First-principles data

When interstitial O in amorphous InGaZnO4 (at a site where it rests at charge 0 as a peroxide ion, with O bonded to Ga at 1.86 Å, and O bonded to Zn at 2.01 Å, In at 2.15 Å) is calculated with HISS (remark: a learned potential made the glass; not checked against measurements, and a related check on crystals missed; a single hole may be bound too weakly; one site in one model), the effective correlation energy U is -0.96 eV. We ran HSE06 hybrid DFT on interstitial H near the interface of SiO2 on the polar faces of 4H-SiC (0.3 Å into the amorphous SiO2 from interface 2, the C face, (000-1), of 4H-SiC against SiO2, bonded to 1 C + 1 Si at charge +1, bonded to 1 Si at charge -1) (remark: one site in one model; not converged with the cell's size; its depth differs with its charge; this method missed its lab check) and found that its effective correlation energy U (charge 0) is 0.37 eV. When a self-trapped hole center in the peroxide configuration (q = +2) in amorphous In-Ga-Zn oxide (2:3:1 cation ratio) (located within a few Å of an O atom contributing to the VBM, whose bonds were originally 1.86 Å to Ga, 1.88 Å to Zn and 2.06 Å to In) is calculated with r2SCAN meta-GGA (remark: a learned potential made the glass; not checked against measurements, and a related check on crystals missed; a single hole may be bound too weakly; one site in one model; includes a lasting rearrangement of the glass; a lower form of another sort isn't counted; the holes would rather be in the valence band), the effective correlation energy U is 0.00 eV.